Calculations on monoclinic (P21/c) ZrO2 with Eu on 12.5% of the cation sites and compensating vacancies on 3.12% of the O sites (stress-free, one quasi-random Zr28Eu4O62 cell) with DFT-HSE06 yield a mean static permittivity (at fixed strain) of 19.5, a lowest principal static permittivity (at fixed strain) of 17.0, a middle principal static permittivity (at fixed strain) of 20.0 and a highest principal static permittivity (at fixed strain) of 21.6.